When a (100) surface slab of Tl$_2$HSBr (about 12 Å thick (on the ordered crystal's own axes), with In for the outermost Tl) is calculated with HSEsol, the calculated E$_g$^dir is 2.386 eV.
We ran vdW-DF3-opt1 on a (101)-oriented surface of BaBiS$_2$F [P4/nmm] (11.8 Å film) and found that its calculated E$_g$^dir is 0.189 eV.
We ran r2SCAN+rVV10 on a two-dimensional (2D) nanosheet of PtTeCl$_2$ [P$\bar{1}$] (4 layers) and found that its calculated E$_g$^dir is 1.407 eV.
We ran HSE06 on the (100) surface of wurtzite-derived Mg2SbN3 [Cmc21] (5.1 Å film) and found that its calculated E$_g$^dir is 2.429 eV.
We ran r2SCAN+rVV10 on a two-dimensional (2D) nanosheet of AlSiTe [R$\bar{3}$m] (1 layer) and found that its calculated E$_g$^dir is 2.107 eV.
We ran HSE06 on CaHgBr2 [R-3m] and found that its calculated E$_g$^dir is 4.231 eV and its hole conductivity effective mass (directional harmonic mean) is 1.289 m_0.
We ran HSE06 on KBr$_2$ [C2/m] and found that its calculated E$_g$^dir is 3.368 eV.
When Rb2CdO2 [Pbcn] is calculated with TASK, the calculated E$_g$^dir is 3.094 eV.